At the DFT-r2SCAN level, K replacing Ba (site 2 of 2) in Ba$_3$ZrFe$_2$O$_9$ (P$\bar{3}$m1) (sublattice concentration 1/9) shows a total spin moment per cell of 23 μB.

According to DFT-PBEsol, the La$_3$FeC$_3$ (0 0 1) surface (Cmcm) (13.6 Å thick film) has a net magnetic moment μ of 0.05 μ_B/atom.